amorphous ternary oxide containing gallium and zinc in a mole ratio of 5 to 1, O atom (bonded to 3 Ga; 3.87 Å from the defect) (the higher in coupling of 2 such) at an O vacancy holding two H (charge +2; as one H on metal and a hydroxyl; the missing O was bonded to 3 Ga; nearest metals Ga at 1.8 Å, Ga at 1.9 Å, Ga at 2.2 Å, Ga at 3.4 Å and Ga at 3.7 Å) | HSE06 on r²SCAN geometries (remark: such values missed their lab check; a learned potential made the glass) | ¹⁷O quadrupole coupling C_Q (eQV_zz/h): 6.21 MHz
amorphous InGaZnO4 cooled from the melt at 3 K/ps, O atom (bonded to 1 In and 2 Ga; to 1 In, 2 Ga and 1 Zn without the defect; 2.42 Å from the defect) at an O vacancy (charge 0; the missing O was bonded to 1 In and 2 Ga; nearest metals Ga at 1.7 Å, In at 1.9 Å, Ga at 2.4 Å, In at 3.3 Å and Ga at 3.4 Å) | r²SCAN (remark: such values missed their lab check; a learned potential made the glass) | ¹⁷O quadrupole coupling C_Q (eQV_zz/h): 3.90 MHz | EFG asymmetry parameter η: 0.61
amorphous In-Ga-Zn oxide (In:Ga:Zn = 10:1:1), O atom (bonded to 4 In; to 3 In without the defect; 2.54 Å from the defect) at an O vacancy holding two H (charge 0; as two H on metals; the missing O was bonded to 3 In and 1 Zn; nearest metals In at 2.1 Å, In at 2.2 Å, Zn at 2.3 Å, In at 3.1 Å and In at 3.2 Å) | r²SCAN (remark: such values missed their lab check; a learned potential made the glass; the sign means little, as η is near 1) | ¹⁷O quadrupole coupling C_Q (eQV_zz/h): 1.50 MHz | EFG asymmetry parameter η: 0.93
a-In–Ga–Zn–O with cation ratio In:Ga:Zn = 1:3:2, O atom (bonded to 1 In and 2 Ga; 3.15 Å from the defect) at an O vacancy holding one H (charge -1; as H on metal; the missing O was bonded to 2 In, 1 Ga and 1 Zn; nearest metals Ga at 1.8 Å, In at 1.9 Å, Zn at 2.6 Å, In at 3.0 Å and Ga at 3.6 Å) | HSE06 on r²SCAN geometries (remark: such values missed their lab check; a learned potential made the glass; it may ionize in a larger cell; metals trap two of the electrons, and in HSE06 such forms are almost never as stable as charge +1) | ¹⁷O quadrupole coupling C_Q (eQV_zz/h): 4.01 MHz
a-In–Ga–Zn–O with cation ratio In:Ga:Zn = 2:1:1, O atom (bonded to 2 In, 1 Ga and 1 Zn; to 3 In and 1 Ga without the defect; 3.70 Å from the defect) at an O vacancy holding one H (charge -1; as H on metal; the missing O was bonded to 3 In and 1 Zn; nearest metals In at 2.0 Å, In at 2.1 Å, Zn at 2.3 Å, In at 2.5 Å and Zn at 3.3 Å) | LAK on r²SCAN geometries (remark: such values missed their lab check; a learned potential made the glass; it may ionize in a larger cell; metals trap two of the electrons, and in HSE06 such forms are almost never as stable as charge +1; includes a lasting rearrangement of the glass) | ¹⁷O quadrupole coupling C_Q (eQV_zz/h): 2.12 MHz
amorphous ternary oxide containing indium and zinc in a mole ratio of 1 to 1, O atom (bonded to 2 In and 1 Zn; 3.79 Å from the defect) at an O vacancy (charge 0; the missing O was bonded to 3 In and 1 Zn; nearest metals Zn at 1.9 Å, In at 2.1 Å, In at 2.2 Å, In at 2.7 Å and Zn at 3.3 Å) | LAK on r²SCAN geometries (remark: such values missed their lab check; a learned potential made the glass; the structure isn't a minimum in HSE06; it may ionize in a larger cell; the sign means little, as η is near 1) | ¹⁷O quadrupole coupling C_Q (eQV_zz/h): 3.42 MHz
amorphous In-Zn oxide (In:Zn = 1:3), O atom (bonded to 1 In and 3 Zn at 1.88 to 2.28 Å), defect-free, quenched sample 3 | HSE06 on r²SCAN geometries (remark: such values missed their lab check; a learned potential made the glass) | ¹⁷O quadrupole coupling C_Q (eQV_zz/h): 3.08 MHz
a-In–Ga–Zn–O with cation ratio In:Ga:Zn = 2:3:1, O atom (bonded to 2 Ga and 1 Zn; 3.98 Å from the defect) at interstitial H (charge +1; as a hydroxyl; nearest metals Ga at 2.6 Å, Zn at 2.6 Å, Ga at 2.6 Å, Ga at 2.9 Å and Ga at 3.3 Å) | HSE06 on r²SCAN geometries (remark: such values missed their lab check; a learned potential made the glass) | ¹⁷O quadrupole coupling C_Q (eQV_zz/h): -4.53 MHz
amorphous ternary oxide containing gallium and zinc in a mole ratio of 1 to 1, O atom (bonded to 2 Ga and 1 Zn; 2.71 Å from the defect) at interstitial H (charge -1; as H on metal; nearest metals Zn at 1.7 Å, Zn at 1.9 Å, Ga at 2.4 Å, Ga at 3.2 Å and Zn at 3.3 Å) | HSE06 on r²SCAN geometries (remark: such values missed their lab check; a learned potential made the glass; usually not the lowest form at this charge) | ¹⁷O quadrupole coupling C_Q (eQV_zz/h): 5.42 MHz
a-In–Ga–Zn–O with cation ratio In:Ga:Zn = 4:2:3, O atom (bonded to 3 In and 1 Zn at 1.91 to 2.25 Å), quenched, defect-free, sample ID 1 | HSE06 on r²SCAN geometries (remark: such values missed their lab check; a learned potential made the glass) | ¹⁷O quadrupole coupling C_Q (eQV_zz/h): -2.58 MHz
a-In–Ga–Zn–O with cation ratio In:Ga:Zn = 2:1:3, O atom (bonded to 2 In and 2 Zn; 2.82 Å from the defect) at an O vacancy holding one H (charge +1; as H on metal; the missing O was bonded to 2 In and 1 Zn; nearest metals Zn at 1.8 Å, In at 2.0 Å, In at 2.3 Å, In at 3.3 Å and Zn at 3.5 Å) | LAK on r²SCAN geometries (remark: such values missed their lab check; a learned potential made the glass) | ¹⁷O quadrupole coupling C_Q (eQV_zz/h): -1.87 MHz
amorphous ternary oxide containing indium and zinc in a mole ratio of 1 to 5, O atom (bonded to 4 Zn; to 5 Zn without the defect; 2.98 Å from the defect) at an O vacancy (charge 0; the missing O was bonded to 4 Zn; nearest metals Zn at 1.4 Å, Zn at 1.7 Å, Zn at 2.1 Å, Zn at 2.5 Å and Zn at 3.6 Å) | HSE06 on r²SCAN geometries (remark: such values missed their lab check; a learned potential made the glass) | ¹⁷O quadrupole coupling C_Q (eQV_zz/h): -3.09 MHz